Simulation summary

[transition-state theory on RPBE//r2SCAN+rVV10] Br-covered Si(111), reaction H2(g) + Br* → H* + HBr(g) (exchange with a surface group; the two bonds swap partners) at a surface Si atom, 1.15 nm² cell (remark: not checked against measurements; a higher saddle may lie on the way): log10 of the rate in s⁻¹ per unoccupied site for gas-phase reactant at 1 Torr crossing the barrier at 400 °C = -14.0, log10 of the rate in s⁻¹ per unoccupied site for gas-phase reactant at 1 Torr crossing the barrier at 600 °C = -9.9, log10 of the rate in s⁻¹ per unoccupied site for gas-phase reactant at 1 Torr crossing the barrier at 800 °C = -7.3, log10 of the rate in s⁻¹ per unoccupied site for gas-phase reactant at 1 Torr crossing the barrier at 1000 °C = -5.5
[transition-state theory on HSE06-D3(BJ)//r2SCAN+rVV10 with a ωB97M-V cluster correction] a-SiO₂ (4.1 OH/nm²), etch step (*O)2SiF2 + HCOOH(g) → (*O)SiF2(OCHO) + *OH (HCOOH breaking the Si-O back bond; once the site has reacted with 1 HF), 1.45 nm² slab cell, reaction at the Si with starting bonds of 1.57 and 1.58 Å to F and 1.60 and 1.61 Å to O, of which the 1.61 Å one is cleaved (remark: r2SCAN+rVV10 missed its lab check on barriers; one patch of a glass that a learned potential made; one site of one small amorphous model; the surface is metastable, as it has a lower form): log10 of the forward rate per vacant site (s⁻¹) from the gas at a reactant partial pressure of 1 Torr and 25 °C = -3.6, log10 of the forward rate per vacant site (s⁻¹) from the gas at a reactant partial pressure of 1 Torr and 250 °C = -1.7, log10 of the forward rate per vacant site (s⁻¹) from the gas at a reactant partial pressure of 1 Torr and 600 °C = -0.5, log10 k (k in s⁻¹, reaction from the adsorbed state, 25 °C) = -2.5, log10 k (k in s⁻¹, reaction from the adsorbed state, 250 °C) = 3.8, log10 k (k in s⁻¹, reaction from the adsorbed state, 600 °C) = 7.1